Computed values

Within HSE06, Ca<sub>2</sub>N<sub>2</sub>Cl (C2/c) is found to have a mean atomic volume of 17.1 A^3/atom.